CsCaAsI6 (space group P312) / r²SCAN+rVV10 / Ca quadrupolar coupling constant C_Q (absolute value): 0.439 MHz / highest nuclear quadrupole resonance frequency of calcium: 0.094 MHz / principal EFG component V_zz at the As site: 0.057 ×10²¹ V/m² / As quadrupolar asymmetry parameter η_Q: 0.00 / As quadrupolar coupling constant C_Q (absolute value): 0.431 MHz / highest nuclear quadrupole resonance frequency of arsenic: 0.216 MHz
Ca2Au3Ge2 (space group C2/m) / r²SCAN / Ge quadrupolar coupling constant C_Q (absolute value): 43.4 MHz / highest nuclear quadrupole resonance frequency of germanium: 7.06 MHz
Cs2NpI2Br4 (space group I4/mmm) / r²SCAN+U / I quadrupolar coupling constant C_Q (absolute value): 235 MHz / highest nuclear quadrupole resonance frequency of iodine: 70.4 MHz / principal EFG component V_zz at the Br site: 7.69 ×10²¹ V/m² / Br quadrupolar asymmetry parameter η_Q: 0.09 / Br quadrupolar coupling constant C_Q (absolute value): 57.4 MHz / highest nuclear quadrupole resonance frequency of bromine: 28.8 MHz
Zr2Ir2In (space group P4/mbm) / r²SCAN / In quadrupolar coupling constant C_Q (absolute value): 124 MHz / highest nuclear quadrupole resonance frequency of indium: 20.7 MHz
Ti3VRu2 (space group P4/mmm) / r²SCAN / Ru quadrupolar coupling constant C_Q (absolute value): 25.5 MHz / highest nuclear quadrupole resonance frequency of ruthenium: 7.64 MHz
NaCuSnS3 (space group P21/m) / r²SCAN / Cu quadrupolar coupling constant C_Q (absolute value): 11.6 MHz / highest nuclear quadrupole resonance frequency of copper: 5.79 MHz / principal EFG component V_zz at the Sn site: 4.57 ×10²¹ V/m² / Sn quadrupolar asymmetry parameter η_Q: 0.92
La4AsNSe2 (space group P2/m) / r²SCAN+rVV10 / N quadrupolar coupling constant C_Q (absolute value): 0.276 MHz / highest nuclear quadrupole resonance frequency of nitrogen: 0.220 MHz
LaCuSeS (space group P21/c) / r²SCAN / S quadrupolar coupling constant C_Q (absolute value): 7.09 MHz / highest nuclear quadrupole resonance frequency of sulfur: 3.75 MHz
GeSbS (space group Pnna) / r²SCAN+rVV10 / S quadrupolar coupling constant C_Q (absolute value): 26.5 MHz / highest nuclear quadrupole resonance frequency of sulfur: 13.8 MHz
Sr2Ni3CuGe4 (space group P-4m2) / r²SCAN / Cu quadrupolar coupling constant C_Q (absolute value): 9.13 MHz / highest nuclear quadrupole resonance frequency of copper: 4.57 MHz
K2SrOsO5 (space group Immm) / r²SCAN / Sr quadrupolar coupling constant C_Q (absolute value): 40.6 MHz / highest nuclear quadrupole resonance frequency of strontium: 6.63 MHz
Y2RhZn2 (space group C2/c) / r²SCAN / Zn quadrupolar coupling constant C_Q (absolute value): 12.7 MHz / highest nuclear quadrupole resonance frequency of zinc: 3.47 MHz
CrNi9Cu2 (space group P4/mmm) / r²SCAN / Cu quadrupolar coupling constant C_Q (absolute value): 1.25 MHz / highest nuclear quadrupole resonance frequency of copper: 0.627 MHz
MnNbSe4 (space group P2/m) / r²SCAN+rVV10 / Nb quadrupolar coupling constant C_Q (absolute value): 42.8 MHz / highest nuclear quadrupole resonance frequency of niobium: 7.04 MHz
HfNb (space group Imma) / r²SCAN / Nb quadrupolar coupling constant C_Q (absolute value): 33.3 MHz / highest nuclear quadrupole resonance frequency of niobium: 5.54 MHz
wurtzite CuI (space group P63mc) / r²SCAN+rVV10 / I quadrupolar coupling constant C_Q (absolute value): 31.1 MHz / highest nuclear quadrupole resonance frequency of iodine: 9.32 MHz
ZrTi2AgN (space group P4/mmm) / r²SCAN / N quadrupolar coupling constant C_Q (absolute value): 0.199 MHz / highest nuclear quadrupole resonance frequency of nitrogen: 0.149 MHz
Sc3Ru2RhAl3 (space group P-62m) / r²SCAN / Ru quadrupolar coupling constant C_Q (absolute value): 75.8 MHz / highest nuclear quadrupole resonance frequency of ruthenium: 22.7 MHz / principal EFG component V_zz at the Rh site: -2.22 ×10²¹ V/m² / Rh quadrupolar asymmetry parameter η_Q: 0.00 / principal EFG component V_zz at the Al site: -0.90 ×10²¹ V/m² / Al quadrupolar asymmetry parameter η_Q: 0.15
Ti6ZnSb (space group P-6m2) / r²SCAN / Sb quadrupolar coupling constant C_Q (absolute value): 1.15 MHz / highest nuclear quadrupole resonance frequency of antimony: 0.334 MHz
CaCoFeF6 (space group P42nm) / r²SCAN+U / Co quadrupolar coupling constant C_Q (absolute value): 96.3 MHz / highest nuclear quadrupole resonance frequency of cobalt: 20.6 MHz / principal EFG component V_zz at the Fe site: 18.2 ×10²¹ V/m² / Fe quadrupolar asymmetry parameter η_Q: 0.22
TaIBr3 (space group Immm) / r²SCAN+rVV10 / I quadrupolar coupling constant C_Q (absolute value): 713 MHz / highest nuclear quadrupole resonance frequency of iodine: 208 MHz
Mg2IrGa6 (space group P-3m1) / r²SCAN / Ga quadrupolar coupling constant C_Q (absolute value): 23.8 MHz / highest nuclear quadrupole resonance frequency of gallium: 12.6 MHz
NH4La(C2O4)(SO4)·H2O (space group P21/c) / r²SCAN+rVV10 / La quadrupolar coupling constant C_Q (absolute value): 32.6 MHz / highest nuclear quadrupole resonance frequency of lanthanum: 6.96 MHz / principal EFG component V_zz at the S site: -1.10 ×10²¹ V/m² / S quadrupolar asymmetry parameter η_Q: 0.65 / S quadrupolar coupling constant C_Q (absolute value): 1.85 MHz / highest nuclear quadrupole resonance frequency of sulfur: 0.989 MHz
ScMg2Zr4 (space group Cmmm) / r²SCAN / Mg quadrupolar coupling constant C_Q (absolute value): 4.19 MHz / highest nuclear quadrupole resonance frequency of magnesium: 1.11 MHz